First-principles data

ScCdGa in P-6m2, on the lattice of ScAgGa by hybrid DFT (HSE06) → calculated band gap 0.00 eV
trigonal Ge3TeSSe4 in P3m1, #156 by HSE06+D3(BJ) → calculated band gap 0.00 eV
orthorhombic B4N3P in Amm2, #38 by WC → electron effective mass 0.33 m_e
monoclinic Sr2Pb4I11Br in Pm, #6 by r²SCAN+rVV10 → volume 42.7 Å³/atom
rhombohedral Pt-Au-Ga compound Pt3Au2Ga2 in R-3m, #166 by DFT (r2SCAN) → formation energy -0.34 eV/atom
monoclinic HfZrSe2Te2 in Cm, #8 by r²SCAN+D3(BJ) → density of states within about 0.2 eV of the Fermi level 0.105 states/eV per atom
orthorhombic TiFe2Si3 (titanium iron silicide) in Cmmm, #65 by PET-OMat-S (machine-learned potential) → lowest optical phonon at the zone centre (negative if imaginary) 121.4 cm⁻¹
monoclinic PbCd3S4 (lead cadmium sulfide) in Cm, #8 by DFT (r2SCAN) → volume 27.0 Å³/atom
orthorhombic Ga2AlB2N5 in Imm2, #44 by TM (remark: doubtful) → hole mass (harmonic mean over directions) 0.805 m_e
C20H14N2O2 in P-1 by DFT (LDA) (remark: doubtful: it includes the strain energy of another functional's geometry) → formation energy -0.13 eV/atom
tetragonal Zr-Mn-Pd compound Zr3MnPd4 in P4/mmm, #123 by MS-PBEl → calculated band gap 0.00 eV
B2 WMo, biaxially strained by -1% in the (001) plane by DFT (r2SCAN) → volume 15.6 Å³/atom